V₂Mn₆Ru₁₆CuAl₆Si (#225) / DFT-r2SCAN / total magnetic moment per atom 0.00 μB/atom
ErCrCoSi₂ (#123) / DFT-r2SCAN / bulk modulus K 129 GPa
MnIn₂GaO₆ (#187) / r2SCAN+U / bulk modulus K 193 GPa
Li₃SbS₄ (#31) / r2SCANh / computed Eg 3.36 eV
NaFeCr₄S₈ (#8) / DFT-r2SCAN / total magnetic moment per atom 0.50 μB/atom
Hf₃Fe₃GaGe₂ (#189), double counting: fixed, bands: pbesol, kelvin: 600 / PBEsol+DMFT at 600 K with a fixed double counting, paramagnetic / DMFT gap in the paramagnetic phase 0.0 eV / mass renormalisation factor within DMFT 2.60 / Sommerfeld coefficient γ per formula unit from DMFT 31.9 mJ/(mol K²) / largest persistent on-site moment along one axis in the paramagnetic DMFT solution 0.96 μB / largest DMFT instantaneous local moment m_inst along the spin quantisation axis 1.99 μB
FeF₃ (#51) / DFT-HSE06 / computed Eg 4.98 eV
InC (#12) / DFT-r2SCAN / ΔEf 0.69 eV atom⁻¹
Ga₂SiTe₅ (#36) / r2SCAN+rVV10 / density 5.32 g/cm^3 / decomposition energy (negative if stable) 22 meV/atom / atomization energy per atom 3.18 eV atom⁻¹
Cu₃ScO₆ (#65) / r2SCAN+U / total magnetic moment per atom 0.00 μB/atom
Ca₂TaTe₄ (#8) / DFT-r2SCAN / atomic volume 32.0 Å3/atom
ScAlTiO₅ (#62) / DFT-r2SCAN / ΔEf -3.45 eV atom⁻¹
MoMn4Ru3 (P-6m2), (11-20) surface / DFT-r2SCAN / E_surf 2.38 J/m^2
AsTe₃ (#230) / r2SCAN+rVV10 / ΔEf 0.10 eV atom⁻¹
Cd₃Se₂S (#9), (331̄) surface / r2SCAN+rVV10 / E_surf 0.51 J/m^2
Li₆Mn₂ON₂S (#7) / DFT-HSE06 / computed minimum direct band gap 1.43 eV
CsMoO₃F (#113) / r2SCAN+rVV10 / ΔEf -2.50 eV atom⁻¹
Sr₄TiV₃O₁₂ (#229), double counting: following, bands: r2scan, kelvin: 600 / r2SCAN+DMFT at 600 K / magnetic-ion contribution to the states at the poorer edge of the DMFT gap (0 if there is no gap or a wide band sets it) 0.00 %
CaScCF (#62) / DFT-r2SCAN / total magnetic moment per atom 0.00 μB/atom
YFe₈Co₄ (#139) / DFT-r2SCAN / density 7.64 g/cm^3 / decomposition energy (negative if stable) 61 meV/atom / atomization energy per atom 4.73 eV atom⁻¹ / DOS at EF 0.59 per eV per atom
Sc6MnNi (Imm2), no spin / DFT-r2SCAN / ΔEf 0.04 eV atom⁻¹
LiSr₃OsO₆ (#167) / r2SCANh / total magnetic moment per atom 0.00 μB/atom
Rb₂W₂O₃(O₂)₄·3H₂O (#2), (101̄) surface / DFT-r2SCAN / E_surf 0.18 J/m^2
ScHfPt₆ (#123) / DFT-r2SCAN / bulk modulus K 234 GPa